According to HSE06 on r2SCAN geometries, a Zn atom (neighbours O at 1.87, 1.98, 2.02 and 2.43 Å; H at 1.70 Å; nearest metal Zn at 2.80 Å; 1.7 Å from the defect) at an O vacancy holding one H (charge 0; as H on metal; the missing O was bonded to 2 In, 1 Ga and 1 Zn; nearest metals In at 1.6 Å, Ga at 2.3 Å, Zn at 2.3 Å, In at 2.4 Å and Ga at 3.4 Å) in InGaZnO4 quenched into the amorphous state at 3 K ps⁻¹ (remark: a learned potential made the glass; it may ionize in a larger cell; this form is never the stable one in HSE06) has a s-projected atomic spin population (PAW sphere) of 0.005 electrons, a p-projected spin density integrated over the atomic PAW sphere of 0.008 electrons and a local d spin magnetization in the PAW sphere of 0.004 electrons. At the HSE06 on r2SCAN geometries level, a Ga atom (neighbours O at 1.87, 1.89, 1.92, 1.94 and 2.06 Å; nearest metal Ga at 2.89 Å; 4.52 Å from the defect) at an O vacancy (charge +1; the missing O was bonded to 2 Ga; nearest metals Ga at 1.9 Å, Ga at 2.9 Å, Ga at 3.1 Å, Ga at 3.4 Å and Ga at 3.5 Å) in a-Ga2O3 (remark: a learned potential made the glass; this form is never the stable one in HSE06) shows a s-projected atomic spin population (PAW sphere) of 0.002 electrons, a p-projected spin density integrated over the atomic PAW sphere of 0.000 electrons and a local d spin magnetization in the PAW sphere of 0.001 electrons. At the r2SCAN meta-GGA level, an In atom (neighbours O at 2.16, 2.20, 2.21, 2.24, 2.32 and 2.34 Å; nearest metal Ga at 3.06 Å; 2.68 Å from the defect) at an O vacancy holding one H (charge 0; as H on metal; the missing O was bonded to 1 In and 2 Ga; nearest metals In at 1.7 Å, Ga at 1.8 Å, In at 2.7 Å, Ga at 2.8 Å and Ga at 3.3 Å) in a-InGaZnO (In:Ga:Zn = 1:2:1) (remark: a learned potential made the glass; it may ionize in a larger cell; this form is never the stable one in HSE06) shows a s-projected atomic spin population (PAW sphere) of 0.005 electrons, a p-projected spin density integrated over the atomic PAW sphere of 0.000 electrons and a local d spin magnetization in the PAW sphere of 0.000 electrons. According to HSE06 on r2SCAN geometries, an In atom (neighbours O at 2.06, 2.15, 2.19, 2.23, 2.25 and 2.34 Å; nearest metal Zn at 3.01 Å; 4.73 Å from the defect) at an O vacancy (charge +1; the missing O was bonded to 2 In and 2 Zn; nearest metals In at 2.0 Å, Zn at 2.0 Å, In at 2.5 Å, Zn at 2.6 Å and Zn at 3.5 Å) in a-InGaZnO (In:Ga:Zn = 1:1:2) (remark: a learned potential made the glass; this form is never the stable one in HSE06) has a s-projected atomic spin population (PAW sphere) of 0.002 electrons, a p-projected spin density integrated over the atomic PAW sphere of 0.000 electrons and a local d spin magnetization in the PAW sphere of 0.000 electrons. At the HSE06 on r2SCAN geometries level, an O atom (neighbours Ga at 1.94 Å (which has 4 O), Ga at 2.04 Å (5 O), In at 2.05 Å (3 O); 3.24 Å from the defect) at an O vacancy holding one H (charge 0; as H on metal; the missing O was bonded to 3 Ga; nearest metals Ga at 1.8 Å, In at 2.0 Å, Ga at 2.7 Å, Ga at 3.3 Å and Ga at 3.4 Å) in amorphous In-Ga mixed oxide with a molar In-to-Ga ratio of 1:1 (remark: a learned potential made the glass; this form is never the stable one in HSE06) shows a s-projected atomic spin population (PAW sphere) of 0.003 electrons and a p-projected spin density integrated over the atomic PAW sphere of 0.050 electrons. According to LAK on r2SCAN geometries, an In atom (neighbours O at 2.11, 2.13, 2.14, 2.14 and 2.33 Å; nearest metal Zn at 3.02 Å; 5.2 Å from the defect) at an O vacancy (charge +1; the missing O was bonded to 2 In and 1 Ga; nearest metals Ga at 1.6 Å, In at 2.0 Å, Zn at 3.2 Å, Zn at 3.3 Å and In at 3.3 Å) in a-InGaZnO (In:Ga:Zn = 5:1:6) (remark: a learned potential made the glass; this form is never the stable one in HSE06) has a s-projected atomic spin population (PAW sphere) of 0.001 electrons, a p-projected spin density integrated over the atomic PAW sphere of 0.002 electrons and a local d spin magnetization in the PAW sphere of 0.001 electrons. According to r2SCAN meta-GGA, a Ga atom (neighbours O at 1.80, 1.83 and 1.87 Å; nearest metal Zn at 2.65 Å; 1.49 Å from the defect) with the most spin in its sphere at an O vacancy (charge +1; the missing O was bonded to 1 Ga and 2 Zn; nearest metals Ga at 1.5 Å, Zn at 2.1 Å, Zn at 2.2 Å, Ga at 2.9 Å and Ga at 3.2 Å) in amorphous Ga-Zn mixed oxide with a molar Ga-to-Zn ratio of 1:1 (remark: a learned potential made the glass; this form is never the stable one in HSE06) has a s-projected atomic spin population (PAW sphere) of 0.057 electrons, a p-projected spin density integrated over the atomic PAW sphere of 0.079 electrons and a local d spin magnetization in the PAW sphere of 0.016 electrons. According to LAK on r2SCAN geometries, a Ga atom (neighbours O at 1.81, 1.84, 1.86 and 1.86 Å; nearest metal Zn at 3.12 Å; 4.67 Å from the defect) at an O vacancy (charge +1; the missing O was bonded to 2 Ga and 1 Zn; nearest metals Zn at 1.6 Å, Ga at 1.7 Å, Ga at 3.1 Å, Ga at 3.3 Å and Ga at 3.3 Å) in amorphous Ga-Zn oxide (Ga:Zn = 2:1) (remark: a learned potential made the glass; this form is never the stable one in HSE06) has a s-projected atomic spin population (PAW sphere) of 0.002 electrons, a p-projected spin density integrated over the atomic PAW sphere of 0.002 electrons and a local d spin magnetization in the PAW sphere of 0.001 electrons. At the LAK on r2SCAN geometries level, a Ga atom (neighbours O at 1.80, 1.83, 1.88 and 1.90 Å; nearest metal Ga at 3.06 Å; 4.47 Å from the defect) at an O vacancy (charge +1; the missing O was bonded to 3 Ga; nearest metals Ga at 1.7 Å, Ga at 1.7 Å, Ga at 1.9 Å, Ga at 3.2 Å and Zn at 3.3 Å) in amorphous Ga-Zn oxide (Ga:Zn = 5:1) (remark: a learned potential made the glass; this form is never the stable one in HSE06) shows a s-projected atomic spin population (PAW sphere) of 0.009 electrons, a p-projected spin density integrated over the atomic PAW sphere of 0.010 electrons and a local d spin magnetization in the PAW sphere of 0.002 electrons. According to HSE06 on r2SCAN geometries, an H atom (neighbours Zn at 1.68 Å (which has 3 O), Zn at 1.75 Å (3 O); nearest O at 2.90 and 2.93 Å) at an O vacancy holding one H (charge 0; as H on metal; the missing O was bonded to 1 Ga and 2 Zn; nearest metals Zn at 1.8 Å, Zn at 2.1 Å, Zn at 2.7 Å, Zn at 2.8 Å and Ga at 2.8 Å) in amorphous Ga-Zn oxide (Ga:Zn = 1:5) (remark: a learned potential made the glass; the structure isn't a minimum in HSE06; this form is never the stable one in HSE06) has a s-projected atomic spin population (PAW sphere) of 0.001 electrons. At the r2SCAN meta-GGA level, a Zn atom (neighbours O at 2.00, 2.00, 2.03 and 2.05 Å; H at 1.76 Å; nearest metal Zn at 2.99 Å; 1.76 Å from the defect) at interstitial H (charge 0; as H on metal; nearest metals Zn at 1.8 Å, Zn at 1.9 Å, Zn at 2.9 Å, Zn at 2.9 Å and Ga at 3.2 Å) in a-InGaZnO (In:Ga:Zn = 1:1:4) (remark: a learned potential made the glass; this form is never the stable one in HSE06) shows a s-projected atomic spin population (PAW sphere) of -0.011 electrons, a p-projected spin density integrated over the atomic PAW sphere of -0.001 electrons and a local d spin magnetization in the PAW sphere of 0.065 electrons. At the LAK on r2SCAN geometries level, a Zn atom (neighbours O at 1.87, 1.90, 2.11 and 2.37 Å; nearest metal In at 3.15 Å; 1.92 Å from the defect) at an O vacancy (charge +1; the missing O was bonded to 1 In and 3 Zn; nearest metals In at 1.8 Å, Zn at 1.9 Å, Zn at 2.2 Å, Zn at 2.6 Å and Zn at 3.3 Å) in amorphous In-Zn mixed oxide with a molar In-to-Zn ratio of 1:1 (remark: a learned potential made the glass; it may ionize in a larger cell; this form is never the stable one in HSE06) shows a s-projected atomic spin population (PAW sphere) of 0.002 electrons, a p-projected spin density integrated over the atomic PAW sphere of 0.010 electrons and a local d spin magnetization in the PAW sphere of 0.013 electrons.